Crystal & Case & Functional & Remark & Ru 3d5/2 XPS peak position on a Fermi-referenced binding-energy scale calibrated with one measured line [eV] & Ru 3d5/2 CLS relative to the substrate component [eV] \\
\hline
0.25 ML O(hcp)/Ru(0001)-(2×2) & surface Ru atom (bonded to H and 9 Ru; 1.2 Å below the adsorbate-free surface's top heavy atom) beside reacted HI (split into I (on Ru) and H (on Ru)), areal coverage of 0.99 per square nanometer & PBEsol ΔSCF on r2SCAN+rVV10 geometries & its lab check passed, but had no case like this; other products may be lower & 279.50 & -0.49 \\